formula & space group & theory & result \\
\hline
SmGa$_2$ & P6/mmm & r²SCAN & optical reflectivity R at 450 nm 44 %; optical reflectivity R at 550 nm 46 %; optical reflectivity R at 633 nm 39 %; optical reflectivity R at 650 nm 43 % \\
C$_{15}$H$_{10}$BrHgI$_2$N$_3$O & P2$_1$/m & r2SCAN+rVV10 & calculated band gap 2.15 eV \\